Calculated properties

Compound, Symmetry, Functional, Remark, Energy of mixing from Al4Co and Al4Ni in the Cmmm structure [meV/atom]
Al12CoNi2, C2/m, r2SCAN, doubtful: the cell and its end members may not have kept one structure, 57.78